Formula, Symmetry, Case, Functional, Remark, Result
rutile SnO2, -, "Fe-on-Sn substitution (Fe_Sn), charge -1, spin 5/2, about D2h symmetry, nucleus: O with 2 Sn at 2.03 to 2.04 Å and 1 Fe at 2.04 Å, 2.04 Å from the atom with the most spin, mean of 4 alike", DD-PBE0 on HSE06 geometries, -, isotropic hyperfine parameter a for ¹⁷O -12.0 MHz; b(¹⁷O) in A∥ = a + 2b -2.37 MHz; ¹⁷O quadrupolar coupling constant CQ 5.79 MHz; atomic spin population (Voronoi partitioning) 0.100 electrons
gas-phase electron-impact dissociative ionization e + SnCl2(C2H4) → SnCl(C2H4)⁺ + Cl + 2e, -, -, ωB97M-V//ωB97X-D3(BJ), not checked against measurements, thermodynamic threshold energy at 0 K 10.51 eV
rock-salt MgO, -, "Cu-on-Mg substitution (Cu_Mg), N_defect = 1e20 cm^-3, charge state -1, free-carrier scattering omitted", PBEsol (partly with r2SCAN force constants) + T-matrix and Boltzmann transport, the same calculation in r2SCAN missed its lab check on dopants that give free carriers, "avg. phonon-defect scattering rate (ΔM only, f = 2 THz) 0.32 ns⁻¹; avg. phonon-defect scattering rate (ΔM only, f = 3 THz) 2.3 ns⁻¹; avg. phonon-defect scattering rate (ΔM only, f = 4 THz) 14 ns⁻¹; avg. phonon-defect scattering rate (ΔM only, f = 6 THz) 160 ns⁻¹; avg. phonon-defect scattering rate (ΔM only, f = 8 THz) 33 ns⁻¹; avg. phonon-defect scattering rate (ΔM only, f = 12 THz) 18 ns⁻¹"
O segregated to the Σ75 (3 -4 0)/(2 -11 10) asymmetric grain boundary (52.2°) in fcc Rh, -, "lowest-energy decoration found, 5.54 solute atoms per nm²", DFT-PBEsol, not checked against measurements; the solute changed the boundary's structure, "E_seg relative to the most stable site in bulk Rh, averaged per solute atom (negative if bound) -2.03 eV"
pristine Ru(0001), -, "reaction HfCp(NMe2)3 → C11H22HfN3* + H* (by C-H scission; HfCp(NMe2)3 = (cyclopentadienyl)tris(dimethylamido)hafnium) at a full inhibitor layer of benzaldehyde (bound by benzaldehyde → C7H5O* + ½ H2; 2.5 per nm²), less one molecule per cell,, 1.57 nm² periodic slab, gas held at 10 Pa", transition-state theory on rev-vdW-DF2//r2SCAN+rVV10, not checked against measurements; an unconfirmed saddle; with estimated vibrations, "activation energy of the reaction from the adsorbed state, from the local Arrhenius slope at 250 °C 0.50 eV; log10 of the rate constant from the adsorbed state in s⁻¹ at 250 °C 3.5; log10 of the rate constant of the reverse reaction in s⁻¹ at 250 °C 8.8; log10 of the reaction probability at 250 °C -7.2"
α-quartz SiO2, -, "N–N complex (N_O–N_O), charge +1, spin 1/2, about C1 symmetry, nucleus: Si with 3 O at 1.59 to 1.62 Å and 1 N at 1.85 Å, 2.79 Å from the atom with the most spin", PBEsol on HSE06 geometries, -, atomic spin population (Voronoi partitioning) 0.005 electrons
gaseous GaF3(PMe3)⁻, -, "doublet, in loosely held pieces, anion of: trifluoro(trimethylphosphine)gallium", ωB97X-D3(BJ), -, zero point energy (ZPE) 3.250 eV
reaction HF + SiF3(SiH2OH) → SiHF3 + SiH2F(OH) in aqueous solution, -, "pure water as a continuum only, non-dissociated solutes at 1 mol/L", LC-ωPBE-D3(BJ)/SMD//B3LYP-D4, checked against only a few measurements; the continuum hydrates HF too weakly, reaction Gibbs energy ΔrG at 25 °C -147.8 kJ/mol
the gas-phase dissociative ionization e⁻ + TiCl3(NCO) → TiCl2(NCO) + Cl⁺ + 2 e⁻, -, -, PBE0-D3(BJ)//ωB97X-D3(BJ), not checked against measurements, thermodynamic threshold energy at 0 K 16.84 eV
P42/nmc-phase ZrO2 with 6.25% Sn cation substitution and uncompensated vacancies on 1.56% of the O sites, -, "σ = 0, single SQS configuration, Zr30Sn2O63", r2SCAN+rVV10, -, "average dynamical charge of Sn, Born (transverse) 3.83 e; average dynamical charge of Zr, Born (transverse) 5.44 e; average dynamical charge of O, Born (transverse) -2.71 e"
L10 TiGa, -, r²SCAN geometry, LAK, -, vF (Fermi-surface average) 5.26 ×10⁵ m/s
"bare NiSi(010), in the setting Pnma, whose b is the shortest axis", -, "surface Ni atom (bonded to 4 Si, and to N of the adsorbate; 0.1 Å above the adsorbate-free surface's top heavy atom) beside intact adsorbed N2O, coverage 0.89 per nm²", PBEsol ΔSCF on r2SCAN+rVV10 geometries, "its lab check passed, but had no case like this; the thin slab distorts; the surface is metastable, as it has a lower form; at best metastable, as a reacted form is lower; a bond of the surface opens", Ni 2p3/2 binding energy shift relative to the substrate peak -0.74 eV
a-InGaZnO (In:Ga:Zn = 2:1:1), -, "Zn atom (bonded to 4 O at 1.91 to 2.02 Å), quenched sample no. 2, free of defects", DFT-r2SCAN, such values missed their lab check; a learned potential made the glass, zinc-67 quadrupolar coupling C_Q -19.0 MHz; ηQ 0.69
one nitrogen atom introduced into the amorphous Ru50Ta50 structure, -, "in one cell, at the most stable site, with nearby atoms Ta 2.03, Ta 2.07, Ta 2.15, Ta 2.22, Ta 2.22 Å away, without zero-point energy", RPBE on rescaled r2SCAN geometries, not checked against measurements; a learned potential made the glass, energy change per atom on dissolving from N2 gas into the most stable site -1.42 eV
amorphous InGaZnO4 of low density (5.53 g/cm³), -, "O atom (bonded to 1 In, 1 Ga and 2 Zn; 3.05 Å from the defect) at interstitial H (charge -1; as H on metal; nearest metals Zn at 1.7 Å, In at 1.9 Å, Zn at 2.9 Å, In at 2.9 Å and In at 3.4 Å)", DFT-r2SCAN, "not checked against measurements; a learned potential made the glass; usually not the lowest form at this charge; without the cell's charged background, about 0.2 eV higher per unit of positive charge; with the core hole its sign may differ", "initial-state O 1s core-level binding energy shift relative to the O average in the defect-free film -0.01 eV; O 1s binding energy shift in the initial-state approximation, relative to the same atom without the defect 0.07 eV"
gas-phase PH3⁺ formation via e⁻ + GaH2(PH3) → GaH2 + PH3⁺ + 2e⁻, -, -, PBE0-D3(BJ)//ωB97X-D3(BJ), not checked against measurements, thermodynamic threshold energy at 0 K 10.27 eV
substitutional O2 on the S site in freestanding single-layer 1T-ZrS2, -, -, dielectric-dependent range-separated hybrid r2SCAN, the defect holds the carrier little better than the perfect sheet does; the same atoms are lower as another defect; one charge is never the lowest in HSE06 (negative U); such values missed their lab check, (+/0) CTL above the VBM 0.18 eV; (+/0) CTL below the CBM 2.68 eV; absolute (+1/0) transition level (vacuum level = 0) -7.33 eV
anatase TiO2(101) fluorinated to 10.3 F per nm², -, "reaction Ti(acac)3* + F* + Sn(acac)2(g) → Ti(acac)4* + SnF(acac)(g) at a top Ti atom (originally bonded to 4 O and 2 F), 1.16 nm² slab cell", rev-vdW-DF2//r2SCAN+rVV10, not checked against measurements; a state may be metastable; crowded by its periodic images, reaction energy of the ligand's uptake 0.42 eV
"hydroxylated wurtzite ZnO(10-10) surface with 3.0 terminal OH, 3.0 bridging OH and 3.0 adsorbed H2O per nm²", -, "band of the Zn-O stretch of OH bonded to Zn (mixed with the torsion of OH bonded to Zn; 4 modes per cell), 1.3 nm² per periodic cell", r2SCAN+rVV10, not checked against measurements, "integrated IR absorption intensity per cell, polarised along the surface normal 45 km/mol"
polar orthorhombic (Pca21) Hf0.5Zr0.5O2 with Te on 12.5% of the cation sites, -, "stress-free, one quasi-random Hf14Zr14Te4O64 cell", r2SCAN+rVV10, -, density (ρ) 8.071 g/cm^3; effective polar optical phonon frequency 282 1/cm
B19 WIr, Pmma, "(010) top surface, current in that plane and perpendicular to [100], single crystal with fully diffuse surfaces", r2SCAN + a Boltzmann size-effect model, not checked against measurements; its bulk resistivity comes from a calculation that missed its lab check, "line resistivity at 295 K (5 nm CD, aspect ratio 1) 30.2 uOhm cm; line resistivity at 295 K (10 nm CD, aspect ratio 1) 20.5 uOhm cm; line resistivity at 295 K (20 nm CD, aspect ratio 1) 15.7 uOhm cm"
clean (001) face of TiSi2 in the C54 structure, -, "C atom (in C4H10Ga; bonded to 2 H, C and Ga) of reacted GaEt3 (split into C4H10Ga (on Si and Ti) and C2H5 (on Si and Ti)), adsorbed at an areal density of 0.64/nm²", r2SCAN ΔSCF on r2SCAN+rVV10 geometries, "its lab check passed, but had no case like this; the thin slab distorts; the surface is metastable, as it has a lower form; other products may be lower", carbon 1s electron binding energy below the Fermi level after calibration against a single experimental peak 284.55 eV
amorphous SrTiO3, -, "reaction Ti-O + H2O → Ti-OH + H-O of one molecule with one Ti-O bond, at the bond with the lowest transition state found", r2SCAN+rVV10, "barely checked against measurements; a learned potential made the glass; probably about 0.2 eV too low, to judge by coupled cluster on molecules; the search is unsure in glasses with a metal; the molecule may have easier ways to react; the attacked bond doesn't fully break; a higher saddle may lie on the way; includes the molecule's move from another atom, where it may react more easily", activation barrier ΔE‡ referenced to the molecule's most stable precursor state at the bond 0.29 eV
monoclinic P21/c HfO2 co-doped with La (6.25%) and Ta (6.25%) on the cation sublattice, -, "σ = 0, single SQS configuration, Hf28La2Ta2O64", DFT-PBEsol, -, "mean strain-clamped static permittivity, electronic plus ionic 19.8; lowest eigenvalue of the clamped static dielectric tensor 16.1; intermediate principal clamped static permittivity ε^S 20.7; highest principal static relative permittivity at constant strain 22.8"
Al, "Fm-3m, #225", "substitutional P on the Al site at the 1/2⟨110⟩ edge dislocation, b = 1/2⟨110⟩, line direction ⟨112⟩, slip plane (111), defect spacing of 9.8 Å along the line", r2SCAN on PBEsol geometries, this method missed its lab check, binding energy to the dislocation (positive = attractive) 0.43 eV
"*SiF2I2 → *SiF2I + *I on t-WSi2(112) (tetragonal phase, Si-terminated)", -, -, harmonic transition-state theory on rev-vdW-DF2, this method missed its lab check on barriers, "200 °C forward rate constant, log10(k/s⁻¹) 10.6; 300 °C forward rate constant, log10(k/s⁻¹) 11.0; 400 °C forward rate constant, log10(k/s⁻¹) 11.2; 300 °C reverse rate constant per site at unit coverages, log10(k/s⁻¹) -2.3; log10 of the reactive sticking probability at 300 °C -1.6"
(-122) twin boundary of monoclinic HfO2, -, -, DFT-HSE06, not checked against measurements, excess energy of the grain boundary per unit area 1.054 J/m2
InMe3 adsorbed on bare monoclinic ZrO2(-111), -, "adsorbed as the whole molecule, 0.75 per square nanometre", r2SCAN+rVV10, not checked against measurements, adsorption energy E_ads (negative = exothermic) -1.51 eV
polar orthorhombic (space group No. 29) ZrO2 co-substituted with Gd (3.12% of cation sites) and Sc (3.12% of cation sites) plus compensating O-site vacancies (1.56% of O sites), -, "σ = 0, single SQS configuration, Zr30GdScO63", DFT-HSE06, not checked against measurements, lattice constant a 5.271 Å; cell length b 5.070 Å; lattice constant c 5.106 Å
Hf3Cu4Si4, "Immm, #71", "r²SCAN geometry, a < b < c setting", r2SCAN + Boltzmann transport with a constant mean free path, not checked against measurements, transverse orbital magnetoresistance Δρ/ρ at Bλ = 100 T nm (averaged over three axes) 1.6 %; transverse orbital magnetoresistance Δρ/ρ at Bλ = 1000 T nm (averaged over three axes) 46 %; ordinary (orbital) longitudinal magnetoresistance averaged over three axes at a field–mean-free-path product of 100 T nm 0.91 %; ordinary (orbital) longitudinal magnetoresistance averaged over three axes at a field–mean-free-path product of 1000 T nm 20 %
amorphous Al2O3 with 7.2 OH/nm², -, "reaction [C6H6N]* + MoCl5 → Cl* + [C6H6N]MoCl4 at a full inhibitor layer of aniline (bound by aniline + OH* → C6H6N* + H2O; 4.5 per nm²), in-plane cell area 1.11 nm²", HSE06-D3(BJ)//r2SCAN+rVV10, not checked against measurements; one patch of a glass that a learned potential made; the slab has a lower form, ΔE_rxn (separated reactants → separated products) -0.53 eV
"Mo(110), with half a layer of O in threefold hollows (2×1)", -, "surface O atom (bonded to 3 Mo, and to Ru of the adsorbate; 0.1 Å above the adsorbate-free surface's top heavy atom; one of 2 alike) beside intact adsorbed (benzene)(1,3-cyclohexadiene)ruthenium, coverage 0.89 per nm²", r2SCAN ΔSCF on r2SCAN+rVV10 geometries, "its lab check passed, but had no case like this; partly dissociated, with a bond stretched by over 18%; at best metastable, as a reacted form is lower", oxygen 1s electron binding energy below the Fermi level after calibration against a single experimental peak 530.43 eV